{"compound": "CsNa₂CuO₂", "space_group": "No. 139", "method": "r²SCAN", "modulus of rigidity (G) [GPa]": 8.7, "tensile modulus [GPa]": 24.4, "Poisson's coefficient ν": 0.40, "crystallographic density Dx [g/cm3]": 4.30, "bulk modulus [GPa]": 41.6, "universal anisotropy index A^U": 15}
{"compound": "SrMgAg4", "space_group": "F-43m", "method": "r²SCAN", "interband contribution to ε2 at 3 eV": 6.1, "interband contribution to ε2 at 5 eV": 2.4}